{"compound": "amorphous multicomponent oxide with In, Ga and Zn cations in a mole ratio of 1:4:1", "system": "In atom (bonded to 5 O at 2.01 to 2.46 Å), pristine, quenched model 5", "method": "HSE06 on r2SCAN geometries", "remark": "such values missed their lab check, which had only other elements; a learned potential made the glass", "quadrupole coupling C_Q of ¹¹⁵In [MHz]": 411}
{"compound": "GaN(0001) surface with 3/4 of the topmost Ga atoms terminated by OH and the remaining 1/4 by H2O", "system": "Si atom (in Cl5Si2; bonded to 2 Cl and Si, and to O of the surface) of the adsorbed product of the step O-H* + Si2Cl6 → O-Si(SiCl3)Cl2* + HCl (SiCl3 = trichlorosilyl), coverage 0.95 × 10¹⁴ cm⁻²", "method": "r2SCAN ΔSCF on r2SCAN+rVV10 geometries", "remark": "its lab check passed, but had no case like this; the slab has an unscreened polarization field; the surface is metastable, as it has a lower form; the slab's own field lowers the top's lines by roughly 0.2 eV against the substrate's; the product may have lower forms", "core-level Si 2p3/2 binding energy (from the vacuum level of the adsorbate-free surface, calibrated to one measured line) [eV]": 107.16}
{"compound": "4H-SiC(0001) slab with one H atom bonded to each top-layer Si atom", "system": "F atom (in ClF, which has no bond to the surface; bonded to Cl) of reacted ClF3 (split into ClF (with no bond to the surface) and 2 × F (on Si)), coverage 1.02 × 10¹⁴ cm⁻²", "method": "PBEsol ΔSCF on r2SCAN+rVV10 geometries", "remark": "other products may be lower; less sure, as electrons probably drifted into a level that the hole pulls down; a charge-transfer final state, so the main line may lie higher", "core-level F 1s binding energy (from the vacuum level of the adsorbate-free surface, calibrated to one measured line) [eV]": 689.00}
{"compound": "gaseous BMe(OiPr)", "system": "name: isopropoxo(methyl)boron", "method": "binary-encounter-Bethe (BEB) theory on G0W0 levels//ωB97X-D3(BJ)", "remark": "not checked against measurements", "total electron-impact ionization cross section at 50 eV [Å²]": 14.5, "total electron-impact ionization cross section at 70 eV [Å²]": 15.5, "total electron-impact ionization cross section at 100 eV [Å²]": 15.1, "total electron-impact ionization cross section at 200 eV [Å²]": 12.0, "total electron-impact ionization cross section at 500 eV [Å²]": 7.06, "total electron-impact ionization cross section at 1000 eV [Å²]": 4.28}
{"compound": "InGaZnO4", "space_group": "P2/m", "system": "Zn antisite on the Ga site next to a Li-on-Zn substitution, Ga and Zn ordered in rows, charge -1, spin 1/2, about C1 symmetry, nucleus: Li with 4 O at 1.95 to 1.99 Å, part of the defect, 1.95 Å from the atom with the most spin", "method": "DD-PBE0 on HSE06 geometries", "isotropic ⁷Li hyperfine coupling a [MHz]": -3.57, "axial ⁷Li hyperfine coupling b (A∥ = a + 2b) [MHz]": 2.95, "quadrupole coupling eQVzz/h of ⁷Li [MHz]": -0.07, "net spin on the atom (in its Voronoi cell) [electrons]": -0.005}
{"compound": "MgAl2O4 (311)", "space_group": "Fd-3m", "system": "spinel-type, 1×1 relaxed slab of thickness 14.6 Å, one atomic plane's atoms divided between the two cleaved halves, O-terminated on both surfaces, the O site 1.13 Å below the outermost atom on one of the two faces", "method": "r2SCAN", "remark": "may depend on the slab's thickness", "outward displacement from the bulk site [Å]": -0.11, "lateral displacement from the bulk site [Å]": 0.32, "Bader charge [e]": -1.66, "shortest O-Al distance [Å]": 1.79}
{"compound": "surface-hydroxylated m-HfO2(-111) (2.3 OH_t and 2.3 OH_br per nm²)", "system": "Si atom (bonded to 2 H and N, and to 2 O of the surface) of intact adsorbed SiH3(NEt2), coverage 0.76 × 10¹⁴ cm⁻²", "method": "r2SCAN on r2SCAN+rVV10 geometries", "Bader charge of Si (ground state) [e]": 2.93, "Bader charge of Si (with the core hole, counting its charge) [e]": 2.40, "adsorbate's gain of Bader electrons with the core hole (which overstates the charge transfer)": 0.64}
{"compound": "RuO4* → RuO3* + O* on Al/Ru-terminated RuAl(110)", "method": "rev-vdW-DF2", "remark": "this method puts whole depositions too far uphill", "reaction energy (each species adsorbed separately) [eV]": -0.13}
{"compound": "α-cristobalite SiO2(101) surface with 4.9 single silanol groups/nm²", "system": "reaction O-Si(SiCl3)Cl2* + NH3 → O-SiCl2(NH2)* + SiHCl3 (co-reactant's ligand exchange; following O-H* + Si2Cl6 → O-Si(SiCl3)Cl2* + HCl; the grafted Si is bonded to one O of the surface; SiCl3 = trichlorosilyl), calculated in a cell of 1.63 square nanometers", "method": "r2SCAN+rVV10", "calculated gap of the thin slab with its surface states (before the step) [eV]": 6.01, "calculated gap of the thin slab with its surface states (at the transition state) [eV]": 4.00, "calculated gap of the thin slab with its surface states (after the step, with any gaseous product gone) [eV]": 5.44}
{"compound": "Co(0001) with adsorbed CH3NC(CH3)O", "method": "rev-vdW-DF2", "remark": "this method missed its lab check", "formation energy (against CH4(g), NH3(g), H2O(g) and H2(g)) [eV]": 2.19}
{"compound": "H2* + F* → HF* + H* on RhAl(110) (Al/Rh termination, precovered with 9.9 F per nm²)", "system": "1.01 nm² of surface per periodic cell", "method": "optB88-vdW//rev-vdW-DF2", "remark": "not checked against measurements; the surface itself rearranges; it may split as it lands; the layer rearranges into a lower form than its reference; the layer has a lower arrangement that the search missed; the search may have missed a lower arrangement of the layer; may include a further rebuilding of the surface", "reaction energy (each species adsorbed separately) [eV]": 0.56}
{"compound": "CH3CH2OH* → CH3CH2O* + H* on Rh(111) already carrying 3.0 × 10¹⁴ CH2CHCH2/cm²", "system": "1.01 nm² of surface per periodic cell", "method": "r2SCAN+rVV10//rev-vdW-DF2", "remark": "the same calculation in rev-vdW-DF2 missed its lab check on clean surfaces' barriers; the slab's lower magnetic state isn't used", "activation barrier from the adsorbed reactant [eV]": 0.63, "reverse activation barrier from the separately adsorbed products [eV]": 1.00}
{"compound": "reaction Al(acac)Cl* → AlCl* + acac* on Al/Cu-terminated θ-CuAl2(101)", "system": "acac: acetylacetonate", "method": "harmonic transition-state theory on optB88-vdW//rev-vdW-DF2", "remark": "the same calculation in rev-vdW-DF2 missed its lab check on barriers; DFT didn't follow the whole path", "log10 of the forward rate constant in s⁻¹ (200 °C)": 1.3, "log10 of the forward rate constant in s⁻¹ (300 °C)": 3.7, "log10 of the forward rate constant in s⁻¹ (400 °C)": 5.4, "log10 of the backward rate constant in s⁻¹ (300 °C, per site at unit coverages)": 9.2}
{"compound": "wurtzite AlN with Fe on 16.7% of the cation sites", "system": "stress-free, one quasi-random Al40Fe8N48 cell, uniform polarization reversal through the layered hexagonal structure", "method": "r2SCAN", "remark": "not checked against measurements; an electronic state is unsure", "switching barrier [meV per formula unit]": 208.8, "energy of the reversed state relative to the start, with the dopants left in place [meV per formula unit]": -0.1, "spontaneous polarization (half the charge switched along c) [μC/cm²]": 125.2}
{"compound": "amorphous multicomponent oxide with In, Ga and Zn cations in a mole ratio of 2:1:1", "system": "Ga atom (bonded to 4 O; 3.75 Å from the defect) (the higher in coupling of 2 such) at an O vacancy holding one H (charge -1; as H on metal; the missing O was bonded to 2 In and 1 Ga; nearest metals In at 2.0 Å, In at 2.1 Å, Ga at 2.1 Å, Zn at 2.7 Å and Zn at 3.2 Å)", "method": "r2SCAN", "remark": "such values missed their lab check; a learned potential made the glass; it may ionize in a larger cell; metals trap two of the electrons, and in HSE06 such forms are almost never as stable as charge +1", "quadrupole coupling C_Q of ⁷¹Ga [MHz]": 22.3, "field-gradient asymmetry η": 0.83}
{"compound": "aqueous Si(CH3)(NH2)2-NHSiH3 + H2F3⁻ reaction (Si–N cleavage, SiCN cluster model)", "system": "3 extra explicit H2O, [etchant] = 1 M, associative alternative to the lowest pathway found", "method": "ωB97M-V/C-PCM//B3LYP-D4", "remark": "this method missed its lab check; rough, as a constrained structure stands in for a saddle; ωB97M-V's Si-N barriers are far below those from measured etch rates", "Gibbs energy barrier at 25 °C (largest rise from the reactants or any minimum reached first) [kJ/mol]": 41.4}
{"compound": "clean Si(111) surface in its 2×2 reconstruction with adatoms", "system": "band of the bend of SiH bonded to three Si (2 modes per cell) at the reacting site after the step SiH2Cl2(g) → SiHCl2* + H* (at an adatom and the nearest rest atom (bare Si and bare Si)), cell covering 1.5 square nanometres", "method": "PBEsol", "remark": "not checked against measurements; the product may have lower forms", "infrared intensity (per cell, field normal to the surface) [km/mol]": 0.0}
{"compound": "Ni3Si", "space_group": "Pm-3m", "system": "Cr-on-Si substitution, Δμ_i ≤ 0 and vacancy E_f ≥ 0 as the only bounds on the rich limits, no limits from other compounds", "method": "r2SCAN", "remark": "not checked against measurements", "solution energy (Ni-rich, Cr from bulk Cr) [eV]": 0.41, "solution energy (Si-rich, Cr from bulk Cr) [eV]": 2.15}
{"compound": "a layer of atomic N on the Al-terminated NiAl(100) surface", "system": "10.6 N atoms/nm²", "method": "rev-vdW-DF2", "remark": "this method missed its lab check on pure metals; the clean slab may be magnetic", "mean adsorption energy per N atom (N taken from gaseous NH3 minus 3/2 H2, negative if exothermic) [eV]": -0.65}
{"compound": "amorphous multicomponent oxide with In, Ga and Zn cations in a mole ratio of 1:3:6", "system": "In atom (bonded to 5 O; 3.53 Å from the defect) at an O vacancy holding two H (charge 0; as two H on metals; the missing O was bonded to 4 Zn; nearest metals Zn at 1.8 Å, Zn at 2.1 Å, Zn at 2.4 Å, Zn at 2.8 Å and Ga at 3.4 Å)", "method": "r2SCAN", "remark": "such values missed their lab check, which had only other elements; a learned potential made the glass; the sign means little, as η is near 1", "quadrupole coupling C_Q of ¹¹⁵In [MHz]": -183, "field-gradient asymmetry η": 0.97}
{"compound": "hexagonal BN", "system": "H in an interstitial position next to a C-on-B substitution, at the measured lattice, charge +1, spin 1/2, about C3v symmetry, nucleus: C with 1 H at 1.20 Å and 3 N at 1.43 Å, part of the defect, 1.2 Å from the atom with the most spin", "method": "DD-PBE0 on HSE06 geometries", "remark": "this charge is never the stable one", "isotropic ¹³C hyperfine coupling a [MHz]": -5.21, "axial ¹³C hyperfine coupling b (A∥ = a + 2b) [MHz]": 15.3, "net spin on the atom (in its Voronoi cell) [electrons]": 0.047}
{"compound": "substitutional N on the O site in amorphous Ga-Zn-O (Ga:Zn = 2:1)", "system": "site-averaged value", "method": "HISS", "remark": "a learned potential made the glass; not checked against measurements, and a related check on crystals missed", "transition level below conduction band (+1/-1) [eV]": 1.88, "transition level above valence band (+1/-1) [eV]": 2.15}
{"compound": "interstitial H in the near-interface region of the HfO2/GaAs(110) system", "system": "6.2 Å into the GaAs from interface 2, the lower (110) face of GaAs against HfO2, bonded to 1 As + 1 Ga at charge +1, bonded to 1 Ga at charge -1", "method": "r2SCAN", "remark": "one site in one model; shallow levels aren't counted; its depth differs with its charge", "stable charge with the Fermi level at the VBM of GaAs [e]": 1, "stable charge with the Fermi level at the CBM of GaAs [e]": -1}
{"compound": "reaction of adsorbed TiCl4 with adsorbed SiCl3 to adsorbed TiCl3 and adsorbed SiCl4 on Si/Ti-terminated C54-TiSi2(131) (axes a < b < c)", "method": "RPBE//rev-vdW-DF2", "remark": "further bonds break past the saddle", "activation barrier from the separately adsorbed reactants [eV]": 1.42}